Formula  Space group  Functional  Remark  Mixing enthalpy with respect to Imm2 Cu2GeS2Te and Imm2 Cu2SiS2Te [meV/atom]
Cu4SiGeS4Te2  Cm  hybrid DFT (HSE06)  doubtful: it includes the strain energy of another functional's geometry  0.352